DFT results

transition state for the gas-phase ligand-exchange reaction Sn(CH3)4 + SiH2Cl2 → Sn(CH3)3Cl + SiH2ClCH3, on the singlet potential energy surface; ωB97X-D3(BJ); Si-C distance (forming bond) 2.05 Å; Si-C Mayer bond order (forming bond) 0.74
O-covered Mo(110) (0.50 ML, threefold sites, 2×1), O atom (in C4H10O3P; bonded to P, and to 2 Mo of the surface) of reacted BuPO3H2 (split into C4H10O3P (on Mo) and H (on O)), adsorbed at an areal density of 0.55/nm²; r²SCAN on r²SCAN+rVV10 geometries (remark: other products may be lower); Bader charge of O (ground state) -1.44 e; Bader charge of O (with the core hole, counting its charge) -0.88 e; adsorbate's gain of Bader electrons with the core hole (which overstates the charge transfer) 0.38